crystal & space group & case & theory & result \\
\hline
Cd3SSeTe & Cm & - & SevenNet-l3i5 (machine-learned potential) & bulk modulus B$_0$ 44 GPa \\
rhombohedral In$_2$TeSe & R3m & 2D sheet, 3 layers & PBE+D3(BJ) & cleaving energy 0.3 J m-2 \\